Calculated properties

In5PAsSb3 (space group Imm2), (010) facet, film thickness 8.9 Å
functional: PBEsol
valence band maximum below the vacuum level: 4.62 eV

NiPdFeMn (space group P3m1), (11-20) facet, film thickness 7.7 Å
functional: HSE06
magnetic moment: 2.01 Bohr magnetons per atom

Ga4NP2As (space group Cm), (010) facet, film thickness 7.4 Å
functional: r2SCAN+D4
remark: doubtful: it includes the strain energy of another functional's geometry
surface energy: 0.85 J/m²

Ti4C3S (space group P63/mmc), F replacing C (site 2 of 2), x_F = 16.7%
functional: HSE06
mean density of states in a window of roughly ±0.4 eV centred on E_F: 0.318 states/eV per atom